Calculated properties

## thermal ALD of NbSi2 on Si-terminated NbSi2(10-12) using Nb(CH3)3Cl2 and then Si3H8, doses: 10 Pa for 2 s then 100 Pa for 10 s, with 5 s purges
a mean-field microkinetic model on RPBE//rev-vdW-DF2 (worse than guessing on published processes) results
remark: this model missed its lab check; the model has no sink for the precursor's carbon, so any that stays limits growth; some by-products' volatility is assumed; saturation is unsure, as dense layers rebuild the surface; no growth of NbSi2; that may be false, as this functional puts deposition too far uphill
net number of Nb atoms deposited per unit area per cycle at 400 °C: 0.00 atoms/nm²
net number of Si atoms deposited per unit area per cycle at 400 °C: 0.00 atoms/nm²